Calculated properties

| compound | symmetry | system | method | result |
|---|---|---|---|---|
| HfAl4MgN6 | No. 8 | - | r2SCAN | volume per atom 11.4 Å³/atom |
| VTaCuO6 | No. 14 | - | r2SCAN | modulus of elasticity in shear 65 GPa; elastic modulus 167 GPa |
| YZr2Ni3InBi2 | Imm2 | temperature: 300 | Boltzmann equation in PET-MAD, on a structure that the potential relaxed and DFT didn't | proportion of lattice thermal conductivity due to interband phonon tunnelling at 300 K (Boltzmann transport, machine-learned interatomic potential) 3.00 %; fraction of the scattering of heat-carrying phonons arising from four-phonon (4ph) processes at 300 K in a Boltzmann transport calculation with a machine learning interatomic potential (MLIP) 3.0 %; thermal-conductivity-weighted median phonon mean free path at 300 K from the BTE with a machine-learning interatomic potential 37.8 nm; 300 K lattice thermal conductivity (LTC) along a from the Peierls–Boltzmann equation using a machine-learned potential 5.59 W/m·K; phononic thermal conductivity κ_ph parallel to the crystallographic b axis at 300 K from the BTE with a machine learning potential (MLP) 4.45 W/m·K; κ_L along c at 300 K (MLIP-BTE) 5.95 W/m·K |
| Ti2MnMgO6 | No. 146 | - | r2SCAN+U, Reuss's bound at 300 K | Reuss-averaged bulk modulus at 300 K from r2SCAN with a Hubbard U correction 166.2 GPa |
| Ca2Y2Sc2ZrTiO12 | Pc | - | r2SCAN | density 4.64 g cm⁻³; E_compound − E_competing phases 14 meV per atom; E_coh per atom 6.93 eV per atom |
| SnCs2Sb2 | No. 72 | - | r2SCAN+rVV10 | density 4.49 g cm⁻³; E_compound − E_competing phases -3 meV per atom; E_coh per atom 2.65 eV per atom |
| CsB6As5 | C2/m | - | HSE06 | net magnetization 0.00 Bohr magnetons per atom |
| Zr2TiO3 | P-62m | - | r2SCAN | compression modulus 220 GPa |